Simulation summary

We ran HSE06 on the tin–zinc complex (Sn<sub>In</sub>–Zn<sub>Ga</sub>) in monoclinic InGaZnO<sub>4</sub> (indium gallium zinc oxide) [P2/m] (Ga and Zn ordered in rows, charge +1, spin 1/2, on the In site with 6 O at a mean 2.19 Å, about Cs symmetry, nucleus: O with 1 Ga at 1.94 Å and 2 Zn at 2.06 to 2.07 Å, with the most spin) and found that its a<sub>iso</sub>(¹⁷O) is -53.4 MHz, its anisotropic ¹⁷O hyperfine coupling constant b (A∥ = a + 2b) is -121 MHz, its ¹⁷O NQCC is -12.4 MHz, its EFG asymmetry (V<sub>xx</sub> − V<sub>yy</sub>)/V<sub>zz</sub> is 0.20, its N↑ − N↓ in the atom's Voronoi cell is 0.791 electrons and its s contribution to the site's PAW-sphere spin magnetisation is 0.012 electrons. When the aqueous-phase transformation of octahedral [AlF<sub>3</sub>(H<sub>2</sub>O)<sub>3</sub>] into trigonal bipyramidal [AlF<sub>3</sub>(H<sub>2</sub>O)<sub>2</sub>] (both singlets) (water gained or lost referenced to the liquid) is calculated with LC-ωPBE-D3(BJ)/SMD//B3LYP-D4 with no outer waters (remark: not checked against measurements), the standard ΔG at 25 °C is -0.5 kJ mol⁻¹. We ran rev-vdW-DF2 on cyclo-CCH(O)CHCHCHCH adsorbed on Mo(111) (remark: this method missed its lab check) and found that its ΔE<sub>form</sub> with H<sub>2</sub>O, CH<sub>4</sub> and H<sub>2</sub> gases as the energy reference is 4.56 eV. We ran HSE06 on N on O's site next to N on O's site in alpha-quartz SiO2 [P3221] (charge +1, spin 1/2, about C1 symmetry, nucleus: O with 2 Si at 1.59 to 1.64 Å, 3.59 Å from the atom with the most spin) and found that its PAW-sphere p spin population of the atom is 0.008 electrons. When the gas-phase reaction AsMe2(nPr) → AsMe2 + nPr is calculated with CCSD(T)//PBE0-D3(BJ), the bond dissociation enthalpy, ΔH_298 is 265.6 kJ mol⁻¹. When a C atom (bonded to 2 O and C) of intact adsorbed EtCOOH on amorphous Al2O3 with 7.2 OH per nm² (coverage 0.90 per nm²) is calculated with r²SCAN+rVV10 (remark: one small patch, and a learned potential made the glass; the surface is metastable, as it has a lower form), the min. C-O bond distance is 1.24 angstrom, the longest C-O bond distance is 1.29 angstrom, the bond distance R(C–C) is 1.50 angstrom and the z coordinate relative to the highest non-hydrogen atom of the slab without adsorbate is 1.0 angstrom. When a Zn atom (bonded to 4 O; 2.32 Å from the defect) at interstitial H (charge +1; as a hydroxyl; nearest metals Zn at 2.3 Å, In at 2.6 Å, In at 2.6 Å, Zn at 2.6 Å and In at 3.0 Å) in amorphous oxide with a metal composition of In:Ga:Zn = 4:2:3 is calculated with LAK on r²SCAN geometries (remark: such values missed their lab check; a learned potential made the glass; the structure isn't a minimum in HSE06; includes a lasting rearrangement of the glass), the ⁶⁷Zn quadrupolar coupling constant C_Q is 27.7 MHz. We ran r²SCAN+rVV10 on rutile TiO<sub>2</sub> with 1 Ti replaced by Ca and 2 O by F in a supercell of 16 formula units (most stable of the configurations tested, unstressed, P1 space group) (remark: not checked against measurements; the rutile cell can't hold a distortion that may lower it) and found that its average Ti–ligand bond length is 1.947 angstrom, its minimum first-shell bond length R<sub>min</sub> of Ti is 1.799 angstrom, its Ti-site ECoN is 5.7, its maximum Ti displacement from the ideal position is 0.23 angstrom, its average Ca–ligand bond length is 2.184 angstrom and its minimum first-shell bond length R<sub>min</sub> of Ca is 2.159 angstrom. When the removal of one surface atom as Cu(g) on I adsorbed on clean Cu(110), coverage 11.2 nm⁻² (periodic surface cell, 0.72 nm² in area) is calculated with r²SCAN+rVV10 (remark: not checked against measurements; a rebuilt layer, which a real surface needn't reach; an upper bound; r2SCAN+rVV10's magnetism here may be an artefact), the ΔE<sub>removal</sub> at the most favorable site found, with any ligands drawn from the surface is 4.41 eV. When an arsenic atom occupying a nitrogen lattice site in β-trisilicon tetranitride [P6<sub>3</sub>/m] (charge +1, spin 1/2, on the N site with 3 Si at a mean 1.73 Å, about C3h symmetry, nucleus: As with 3 Si at 2.18 Å, part of the defect and with the most spin) is calculated with PBEsol on HSE06 geometries (remark: this charge is never the stable one; the isotropic part lacks core polarization; in a test radical the isotropic part was over 25% off the all-electron value), the ⁷⁵As isotropic hyperfine coupling constant a<sub>iso</sub> is 81.3 MHz and the ⁷⁵As dipolar hyperfine coupling A<sub>dip</sub> (A∥ = A<sub>iso</sub> + 2A_dip) is 232 MHz. When Rh(111) surface alloy with 25 at.% Ta in the outermost layer is calculated with PBEsol (remark: the added element's arrangement is assumed), the ε<sub>d</sub> (surface-layer Rh, E<sub>F</sub> = 0) is -1.88 eV and the ε<sub>d</sub> (surface-layer Ta, E<sub>F</sub> = 0) is 0.26 eV. When wurtzite AlN with 41.7% In on the cation sublattice (0 GPa, one Al<sub>28</sub>In<sub>20</sub>N<sub>48</sub> quasirandom supercell, spatially uniform +P to −P switching through P6_3/mmc) is calculated with PBEsol (remark: not checked against measurements), the ferroelectric switching barrier is 321.3 meV per formula unit, the energy offset of the reversed-polarization state from the starting state, without dopant migration is -1.2 meV per formula unit and the spontaneous polarization P<sub>s</sub> (half the switched charge along c) is 123.3 μC/cm2. When W on Hf's site in HfO2 [Pca21] is calculated with r²SCAN with HSE06 band edges (remark: such peaks were too low in GaN), the emission peak energy for radiative electron capture in charge state +2 is 2.30 eV. When hexagonal LuRh<sub>3</sub>B<sub>2</sub> [P6/mmm] (cell and coordinates from the r²SCAN meta-GGA) is calculated with LAK, the mean Fermi velocity v<sub>F</sub> is 6.15 ×10⁵ m/s. When interstitial Al in diamond cubic Si [Fd-3m] (charge +2, spin 1/2, about Td symmetry, nucleus: Si with 4 Si at 2.36 to 2.43 Å and 1 Al at 2.48 Å, 2.48 Å from the atom with the most spin, mean of 4 alike) is calculated with HSE06 (remark: the isotropic part lacks core polarization), the A<sub>iso</sub>(²⁹Si) is -57.5 MHz and the anisotropic part b of the silicon-29 hyperfine interaction (where A∥ = a + 2b) is 0.73 MHz. We ran a mean-field microkinetic model on rev-vdW-DF2 (worse than guessing on published processes) on NiCl<sub>2</sub>/SiH<sub>3</sub>Cl thermal ALD of NiSi (NiCl<sub>2</sub> dosed first) on Ni/Si-terminated NiSi(111) (doses: 10 Pa for 2 s then 100 Pa for 10 s, with 5 s purges) (remark: this model missed its lab check; growth from the precursor alone may be false; some by-products' volatility is assumed; no growth of NiSi, with solid NiCl2 favoured; that may be false, as this functional puts deposition too far uphill; growth may be false, as a reactant would probably just condense) and found that its net GPC (Ni, 100 °C) is 0.00 atoms/nm² and its net GPC (Si, 100 °C) is 0.00 atoms/nm². When the reaction CH<sub>3</sub>N(C)CHCHN(CH<sub>2</sub>)CH<sub>2</sub>* → CH<sub>2</sub>N(CH<sub>2</sub>)CHCH* + CH<sub>3</sub>NC* on Ni-terminated δ-Ni<sub>2</sub>Si(100) (axes b < a < c) is calculated with r²SCAN+rVV10//rev-vdW-DF2 (remark: the same calculation in rev-vdW-DF2 missed its lab check), the E<sub>TS</sub> − E<sub>IS</sub>, with the adsorbed reactant as initial state is 1.44 eV. When tetragonal CaNi<sub>2</sub>Ge<sub>2</sub> [I4/mmm] ((100) single crystal, transport along [010], fully diffuse surface scattering (p = 0)) is calculated with r²SCAN + a Boltzmann size-effect model (remark: not checked against measurements; its bulk resistivity comes from a calculation that missed its lab check), the line resistivity at 295 K (5 nm CD, aspect ratio 1) is 36.9 uOhm cm, the line resistivity at 295 K (10 nm CD, aspect ratio 1) is 28.1 uOhm cm and the line resistivity at 295 K (20 nm CD, aspect ratio 1) is 23.6 uOhm cm. We ran detailed balance with unit sticking on optB88-vdW//rev-vdW-DF2 on CF<sub>2</sub>O* on Ru(0001) (remark: the same calculation in rev-vdW-DF2 missed its lab check on binding energies; some starts fell apart, so it may be short-lived) and found that its common logarithm of the desorption rate coefficient k<sub>des</sub> in s⁻¹ at 200 °C is 7.7, its common logarithm of the desorption rate coefficient k<sub>des</sub> in s⁻¹ at 300 °C is 9.3 and its common logarithm of the desorption rate coefficient k<sub>des</sub> in s⁻¹ at 400 °C is 10.4. When the reaction WF6 → WF6* (between the inhibitors) at a full inhibitor layer of aniline (bound by aniline → C6H6N* + ½ H2; 4.5 per nm²), less one molecule per cell, on clean TiN (100) facet (10 Pa gas pressure, 1.78 nm² cell) is calculated with transition-state theory on optB88-vdW//r²SCAN+rVV10 (remark: not checked against measurements; from a constrained structure, not a true saddle; the adsorbed precursor is ionized, so this holds only at about one per cell; the top may be a constrained point on the way into the layer; with estimated vibrations), the lg(k/s⁻¹) for the reaction starting from the adsorbed state, 400 °C is 10.1. We ran HSE06 on r²SCAN geometries on an O atom (bonded to 1 In and 3 Zn; 2.87 Å from the defect) at interstitial H (charge -1; as a hydroxyl; nearest metals Zn at 2.0 Å, Zn at 2.2 Å, Zn at 2.6 Å, In at 2.6 Å and Zn at 2.7 Å) in amorphous In-Zn-O with In:Zn = 1:3 (remark: such values missed their lab check; a learned potential made the glass; it may ionize in a larger cell; metals trap two of the electrons, and in HSE06 such forms are almost never as stable as charge +1) and found that its ¹⁷O quadrupole coupling constant (C_Q) is 3.30 MHz. When an In atom (with a share of the trapped electrons; neighbours O at 2.16, 2.19, 2.48 and 2.56 Å; nearest metal Ga at 2.61 Å; 1.82 Å from the defect) at an O vacancy holding one H (charge -1; as H on metal; the missing O was bonded to 3 Ga; nearest metals Ga at 1.6 Å, In at 1.8 Å, Ga at 2.1 Å, Ga at 3.1 Å and Ga at 3.4 Å) in amorphous In-Ga oxide (In:Ga = 1:5) is calculated with r2SCAN (remark: not checked against measurements; a learned potential made the glass; metals trap two of the electrons, and in HSE06 such forms are almost never as stable as charge +1; without the cell's charged background, about 0.2 eV higher per unit of positive charge; with the core hole its sign may differ), the initial-state contribution to the In 1s binding energy shift from the average over In atoms in the defect-free film is 0.03 eV and the In 1s BE shift (initial state only, same atom, defective minus pristine) is -0.29 eV. We ran r²SCAN+rVV10 on the etch step ClF3(g) → ClF2 (on 1 O) + F (on 1 Mo) (ClF3 breaking its Cl-F bond) on bare α-MoO3(010) (1.29 nm² cell) (remark: the slab may be too thin) and found that its zero-point vibrational energy correction to the barrier from the adsorbed state is 0.00 eV, its zero-point correction to the apparent activation barrier, measured from the separated reactants is 0.03 eV, its ΔZPE of adsorption before reaction is 0.02 eV and its zero-point contribution to the reaction energy, referenced to the separated reactants and taken to the product is 0.03 eV. When NH* + O* → OH* + N* on an Al-terminated Al<sub>3</sub>Ti(110) slab is calculated with rev-vdW-DF2 (remark: this method missed its lab check; the top lies below the separated reactants or products), the E<sub>TS</sub> − E<sub>IS</sub>, with the reactants adsorbed separately as the initial state is 1.07 eV. When HfCl4 adsorbed on AlN(0001) with three NH<sub>2</sub> and one NH<sub>3</sub> per four surface Al atoms (10 Pa gas pressure, 1.00 nm² cell) is calculated with transition-state theory on rev-vdW-DF2//r²SCAN+rVV10 (remark: not checked against measurements; the polar slab has an unscreened field), the log10 θ<sub>eq</sub> of the intact molecule at 250 °C, neglecting reactions is -3.1. When the reaction NbH(Cp)* → NbH* + (Cp)* on Si-terminated NbSi2(10-12) is calculated with rev-vdW-DF2 (remark: this method puts whole depositions too far uphill; the surface itself rearranges), the reaction energy for separately adsorbed reactants and products is 2.14 eV. We ran r2SCAN on the carbon–silicon complex (C<sub>O</sub>–Si<sub>Zr</sub>) in monoclinic zirconium(IV) oxide (charge +2, at a 3-fold site of O, C1 symmetry, atom: the defect's Si, with 4 O and 1 C as neighbours) and found that its on-site force constant along the stiffest axis (all other atoms fixed) is 38.0 eV/Å², its intermediate principal value of the onsite force-constant tensor Φ<sub>ii</sub> (all other atoms clamped) is 28.5 eV/Å² and its on-site IFC (softest axis, other atoms fixed) is 18.0 eV/Å². We ran r2SCAN on interstitial H near the interface of nitrided SiO2 on the polar faces of 4H-SiC (1.2 Å into the amorphous SiO2 from interface 2, the C face, (000-1), of 4H-SiC against nitrided SiO2, bonded to 1 N at charge +1, bonded to 1 O at charge -1) (remark: one site in one model; the H stays a proton, with its electrons on the stack's own atoms; its depth differs with its charge; the same calculation in HSE06 missed its lab check) and found that its effective correlation energy U for defect charge q = 0 is -0.25 eV. When SiH3(NMe2) adsorbed on 4H-SiC(0001), with one OH on each top Si atom (non-dissociative adsorption, θ = 1.02 nm⁻²) is calculated with rev-vdW-DF2//r²SCAN+rVV10 (remark: not checked against measurements; an idealized termination), the binding energy to the surface (negative if bound) is -0.49 eV. When an O atom (of a hydroxyl; neighbours In at 2.08 Å (which has 5 O), In at 2.19 Å (6 O); H at 0.970 Å; 0.97 Å from the defect) at interstitial H (charge +1; as a hydroxyl; nearest metals In at 2.6 Å, In at 2.6 Å, Ga at 2.8 Å, In at 2.8 Å and In at 3.2 Å) in amorphous In-Ga-O with In:Ga = 3:1 is calculated with r²SCAN ΔSCF (remark: a learned potential made the glass; includes a lasting rearrangement of the glass; without the cell's charged background, about 0.2 eV higher per unit of positive charge), the core-electron binding energy shift ΔCEBE of O 1s from the O mean in the defect-free film is 1.62 eV. We ran r²SCAN+rVV10//rev-vdW-DF2 on the elementary step SiOCH<sub>3</sub>* → CH<sub>3</sub>O* + Si* on the Si-terminated (10-12) surface of TaSi<sub>2</sub> (remark: the same calculation in rev-vdW-DF2 missed its lab check) and found that its E<sub>TS</sub> − E<sub>IS</sub>, with the adsorbed reactant as initial state is 0.89 eV. We ran RPBE//rev-vdW-DF2 on HfNF adsorbed on Hf/N-terminated HfN(100) (remark: the same calculation in rev-vdW-DF2 missed its lab check) and found that its formation energy relative to Hf(s), HF(g), NH<sub>3</sub>(g) and H<sub>2</sub>(g) is -1.78 eV.